Calculated properties

With r²SCAN, we obtain for B3P2Sb (Cmc21) (on the lattice of B3P2As) a mean distance to the nearest neighbour of 1.935 Å and a mean distance from the Sb site to its 4 nearest neighbours of 2.150 Å.
Calculations on barium yttrium gallium sulfide (Ba₂YGaS₅) (Cmc2₁, orthorhombic) (-1.5% equibiaxial strain in (010), other strain components zero) with PBEsol yield a mean distance to the nearest neighbour of 2.568 Å, a shortest distance from S to its first shell of neighbours of 2.220 Å and a longest distance from S to its first shell of neighbours of 2.656 Å.
With r²SCAN, we obtain for tantalum niobium vanadium nitride (Ta₂NbV₃N₆) (P-6, hexagonal) (+3% equibiaxial strain in (0001), other strain components zero) a mean distance to the nearest neighbour of 2.026 Å, a shortest distance from Ta to its first shell of neighbours of 2.169 Å and a longest distance from Ta to its first shell of neighbours of 2.170 Å.
With PBEsol, we obtain for a 2D form of AlBP₂ a mean distance to the nearest neighbour of 1.962 Å, a height between the outermost atoms of 0.000 Å, a lattice constant a of 3.477 Å, a lattice constant b of 6.316 Å and a mean distance from the P site to its first shell of neighbours of 1.910 Å.